Ba2Ag (P-3m1) by SevenNet-l3i5 (machine-learned potential) → bulk modulus B0 43 GPa
HfTi4C2N3 (I4mm) by DFT (PBEsol) → bulk modulus B0 275 GPa
Cu₅Pt₆As (Immm) by DFT (PBEsol) → bulk modulus B0 219 GPa
HfPt₃La₂Ge₄ (P-4m2) by hybrid DFT (HSE06) → bulk modulus B0 127 GPa
CrV₂Nb (C2/m) by DFT (PBEsol) → bulk modulus B0 206 GPa
InAg₈Au₂ (C2/m) by SevenNet-0 (machine-learned potential) → bulk modulus B0 93 GPa
perovskite CaCsH₃ by HSEsol → bulk modulus B0 26 GPa
PdAu2Zn6 (C2/m) by PET-MAD-S 1.6 (machine-learned potential) → bulk modulus B0 99 GPa
NaRhSe2 (R-3m) by PET-OMat-S (machine-learned potential) → bulk modulus B0 53 GPa
NaAg2InCl6 (R3) by DFT (PBEsol) → bulk modulus B0 34 GPa
Ca₃PBr₃ (Pm-3m) by DFT (PBEsol) → bulk modulus B0 40 GPa
Sb₃TeSe (P2/m) by PET-MAD-S 1.6 (machine-learned potential) (remark: doubtful: it relaxed to a cell whose proportions differ from the given one's by over 8%) → bulk modulus B0 43 GPa
Cd₄MgSe₅ (I-4) by PET-OMat-S (machine-learned potential) → bulk modulus B0 45 GPa
ZnMgSeTe (R3m) by DFT (PBEsol) → bulk modulus B0 48 GPa
MgHfNi2Bi2 (I-42d) by PET-OMat-S+D3(BJ) (machine-learned potential) → bulk modulus B0 97 GPa
Bi₅Sn₂Ba₄ (P2/m) by PET-OMat-S (machine-learned potential) → bulk modulus B0 29 GPa